First-principles data

Ti₅Mn₄ in P3̄1m
functional: DFT-r2SCAN
bulk modulus: 50 GPa

SrLaFeTiSiN₃ in P4/nmm
functional: DFT-r2SCAN
bulk modulus: 132 GPa

ZnMnGeO₄ in Pnma
functional: r2SCAN+U
bulk modulus: 128 GPa

SrRhCuGe2 in I-4m2
functional: r2SCAN+rVV10
bulk modulus: 86 GPa

MnIr2Ga2 in P-3m1
functional: DFT-r2SCAN
bulk modulus: 176 GPa

Y₂Cu₂O₅ in I4₁/amd
functional: DFT-r2SCAN
bulk modulus: 146 GPa

CoPd₅Si₃ in Amm2
functional: DFT-r2SCAN
bulk modulus: 181 GPa

Cr₂Nb₈O₇ in I4/mmm
functional: DFT-r2SCAN
bulk modulus: 249 GPa

FeNb₁₅O₁₁ in P4/mmm
functional: DFT-r2SCAN
bulk modulus: 228 GPa

Cr₂Mn₃H₅ in I4/mmm
functional: DFT-r2SCAN
bulk modulus: 145 GPa

MnNH in P4/nmm
functional: r2SCAN+rVV10
bulk modulus: 44 GPa

MgSn₂Sb₂ in Cmc2₁
functional: r2SCAN+rVV10
bulk modulus: 36 GPa